Computed values

According to PET-OMat-S (machine-learned potential), tetragonal Ba₂InSr in I4̄ (remark: without LO-TO splitting) has an ω_max(Γ) of 93 cm⁻¹.

At the optB88-vdW level, orthorhombic vanadium monoboride in Pnma shows a density of states N(E) averaged over approximately EF ± 0.4 eV of 0.306 states/eV per atom.

At the r2SCAN+D3(BJ) level, tetragonal Al₂CuHf in P4/mmm shows a density of states N(E) averaged over approximately EF ± 0.4 eV of 0.343 states/eV per atom.

At the PET-OMat-S (machine-learned potential) level, trigonal InSb₅Te₉ in P3m1 (remark: doubtful: it includes the strain energy of another functional's geometry) shows an enthalpy of formation of -0.15 eV per atom.

According to r2SCAN meta-GGA, Cr substituting for V in Ti2VO6 in C222 (1 in 4) has a density of states N(E) averaged over approximately EF ± 0.4 eV of 0.169 states/eV per atom, a spin polarization near the Fermi level of 96.20 %, a net magnetic moment of the simulation cell (spin only) of 5 μ_B and a largest single-site spin moment (m_max) of 1.529 μ_B.

At the DFT (PBEsol) level, orthorhombic ordered GaP₀.₂Sb₀.₈(100) surface in Imm2 (t_film = 8.5 Å) shows an ionisation energy of 4.69 eV.

According to r2SCAN meta-GGA, Be_Zn in tetragonal zinc tin antimonide in I4̄2d (1-in-8 replacement) has an energy of substitution of 0.38 eV.

At the HSE12s level, tetragonal AgCa₅Pd₄(110) surface in P4/mmm (t_film = 7.4 Å) shows a work function Φ of 3.17 eV.

At the WC level, hexagonal CrGeZr in P6̄2m shows a magnetic moment per atom of 0.56 μ_B/atom.

According to r2SCAN meta-GGA, AuInTe2 in I-42m has a computed E_gap of 1.39 eV.

According to DFT (PBEsol), a neutral Ta-on-Au antisite in Ta3Au in P4/mmm (32-atom cell, Ta-rich) has a defect formation enthalpy ΔHf of -0.09 eV.

According to HSE06 hybrid DFT, the (110) surface of In3Se4 in C2/m (7.6 Å film) has a computed E_gap of 0.00 eV. In experiments on In3Se4 (phase not stated), the optical gap is 0.55 eV (approximate, self-doped n-type).

At the r2SCAN meta-GGA level, monoclinic AuInPd₄(010) surface in C2/m (t_film = 5.9 Å) shows a specific surface energy of 1.57 J/m2.

According to DFT (PBEsol), tetragonal AlFrGe in P4/nmm has a cell volume per atom of 30.4 Å^3/atom.

At the PET-MAD-S 1.6 (machine-learned potential) level, orthorhombic Al₃CuGe₂Sc₂Y in Amm2 shows a cell volume per atom of 17.9 Å^3/atom.

According to HSE06 hybrid DFT, Seᵢ⁰ in rhombohedral AuK₃Se₂ in R3̄c (24-atom simulation cell) has a computed largest gap near EF of 2.897 eV and a computed energy separation between the highest filled and lowest empty states of 2.897 eV.